{"formula": "Pb5SnSiC", "sg": "I-4", "xc": "PET-OMat-S (machine-learned potential)", "C44 [GPa]": 18.25, "maximum zone-centre vibrational frequency of the computational cell [cm⁻¹]": 398.5, "Poisson's ratio (Voigt–Reuss–Hill average)": 0.338, "longitudinal sound velocity v_l (polycrystalline) [km s⁻¹]": 2.755, "isotropic aggregate V_S [km s⁻¹]": 1.361, "Debye temperature from elastic constants [K]": 142.8}
{"formula": "InAl5P3Sb3", "sg": "P3m1", "xc": "MACE-MPA-0 (machine-learned potential)", "C44 [GPa]": 23.64, "Poisson's ratio (Voigt–Reuss–Hill average)": 0.323, "empirically predicted hardness H_V [GPa]": 3.897, "longitudinal sound velocity v_l (polycrystalline) [km s⁻¹]": 5.074, "isotropic aggregate V_S [km s⁻¹]": 2.596, "Debye temperature from elastic constants [K]": 293.9}
{"formula": "RhScLiSb", "sg": "F-43m", "xc": "GGA-PBEsol", "C44 [GPa]": 86.03, "Poisson's ratio (Voigt–Reuss–Hill average)": 0.279, "longitudinal sound velocity v_l (polycrystalline) [km s⁻¹]": 5.324, "isotropic aggregate V_S [km s⁻¹]": 2.949, "Debye temperature from elastic constants [K]": 387.5}
{"formula": "GaMn2AgSe4", "sg": "I-42m", "xc": "GGA-PBEsol", "remark": "not the ground state", "C44 [GPa]": 19.16, "largest local spin magnetic moment μ_spin [μ_B]": 4.277, "Poisson's ratio (Voigt–Reuss–Hill average)": 0.385, "longitudinal sound velocity v_l (polycrystalline) [km s⁻¹]": 3.898, "isotropic aggregate V_S [km s⁻¹]": 1.688, "Debye temperature from elastic constants [K]": 196.2}
{"formula": "MoTaSi2As2", "sg": "P4mm", "xc": "PET-OMAD-S (machine-learned potential)", "C44 [GPa]": 93.60, "Poisson's ratio (Voigt–Reuss–Hill average)": 0.275, "longitudinal sound velocity v_l (polycrystalline) [km s⁻¹]": 5.639, "isotropic aggregate V_S [km s⁻¹]": 3.141, "Debye temperature from elastic constants [K]": 418.2}
{"formula": "Pd3Mo", "sg": "I4/mmm", "xc": "MACE-MPA-0 (machine-learned potential)", "C44 [GPa]": 129.2, "Poisson's ratio (Voigt–Reuss–Hill average)": 0.305, "longitudinal sound velocity v_l (polycrystalline) [km s⁻¹]": 5.358, "isotropic aggregate V_S [km s⁻¹]": 2.835, "Debye temperature from elastic constants [K]": 380.2}
{"formula": "AlGa3Ca", "sg": "I4mm", "xc": "SevenNet-0 (machine-learned potential)", "C44 [GPa]": 7.34, "Poisson's ratio (Voigt–Reuss–Hill average)": 0.417, "longitudinal sound velocity v_l (polycrystalline) [km s⁻¹]": 3.733, "isotropic aggregate V_S [km s⁻¹]": 1.405, "Debye temperature from elastic constants [K]": 172.1}
{"formula": "B4Al2PSb5", "sg": "P3m1", "xc": "PET-OMat-S (machine-learned potential)", "C44 [GPa]": 42.46, "Poisson's ratio (Voigt–Reuss–Hill average)": 0.238, "empirically predicted hardness H_V [GPa]": 7.656, "longitudinal sound velocity v_l (polycrystalline) [km s⁻¹]": 5.442, "isotropic aggregate V_S [km s⁻¹]": 3.190, "Debye temperature from elastic constants [K]": 384.9}
{"formula": "MoNb5", "sg": "P4/mmm", "xc": "PET-MAD-S 1.6 (machine-learned potential)", "C44 [GPa]": 12.33, "Poisson's ratio (Voigt–Reuss–Hill average)": 0.405, "longitudinal sound velocity v_l (polycrystalline) [km s⁻¹]": 4.176, "isotropic aggregate V_S [km s⁻¹]": 1.671, "Debye temperature from elastic constants [K]": 215.9}
{"formula": "CaY4", "sg": "I4/m", "xc": "PET-OMAD-S (machine-learned potential)", "C44 [GPa]": 25.91, "Poisson's ratio (Voigt–Reuss–Hill average)": 0.259, "longitudinal sound velocity v_l (polycrystalline) [km s⁻¹]": 3.712, "isotropic aggregate V_S [km s⁻¹]": 2.118, "Debye temperature from elastic constants [K]": 220.3}
{"formula": "PbNb2C", "sg": "P63/mmc", "xc": "PET-OMat-S (machine-learned potential)", "C44 [GPa]": 71.23, "Poisson's ratio (Voigt–Reuss–Hill average)": 0.270, "longitudinal sound velocity v_l (polycrystalline) [km s⁻¹]": 4.734, "isotropic aggregate V_S [km s⁻¹]": 2.658, "Debye temperature from elastic constants [K]": 344.5}
{"formula": "Sn3Mn4Ca4Ge", "sg": "I4mm", "xc": "r²SCAN", "remark": "not the ground state; doubtful", "C44 [GPa]": 33.29, "Poisson's ratio (Voigt–Reuss–Hill average)": 0.243, "longitudinal sound velocity v_l (polycrystalline) [km s⁻¹]": 4.449, "isotropic aggregate V_S [km s⁻¹]": 2.593, "Debye temperature from elastic constants [K]": 294.0}
{"formula": "ZnAuZrMg", "sg": "F-43m", "xc": "HSE", "C44 [GPa]": 66.08, "Poisson's ratio (Voigt–Reuss–Hill average)": 0.313, "longitudinal sound velocity v_l (polycrystalline) [km s⁻¹]": 4.390, "isotropic aggregate V_S [km s⁻¹]": 2.288, "Debye temperature from elastic constants [K]": 289.7}
{"formula": "Bi2AgBa2Li", "sg": "P-6m2", "xc": "GGA-PBEsol", "C44 [GPa]": 24.55, "Poisson's ratio (Voigt–Reuss–Hill average)": 0.221, "longitudinal sound velocity v_l (polycrystalline) [km s⁻¹]": 3.083, "isotropic aggregate V_S [km s⁻¹]": 1.846, "Debye temperature from elastic constants [K]": 191.6}
{"formula": "NbRb3O4", "sg": "I4/mmm", "xc": "MACE-MPA-0 (machine-learned potential)", "C44 [GPa]": 25.36, "Poisson's ratio (Voigt–Reuss–Hill average)": 0.297, "longitudinal sound velocity v_l (polycrystalline) [km s⁻¹]": 4.885, "isotropic aggregate V_S [km s⁻¹]": 2.624, "Debye temperature from elastic constants [K]": 327.7}
{"formula": "GaCuYCa", "sg": "F-43m", "xc": "HSE", "C44 [GPa]": 44.69, "Poisson's ratio (Voigt–Reuss–Hill average)": 0.258, "longitudinal sound velocity v_l (polycrystalline) [km s⁻¹]": 4.489, "isotropic aggregate V_S [km s⁻¹]": 2.562, "Debye temperature from elastic constants [K]": 298.7}